Q: What does r²SCAN+rVV10 give for atomic F adsorbed on fluorinated α-Al2O3(0001), with 5.1 terminal F and 5.1 bridging F per nm² (coverage 0.73 per nm²) (remark: a bond of the surface opens)?
A: The d_min(F_ads-Al_surf) is 1.68 Å.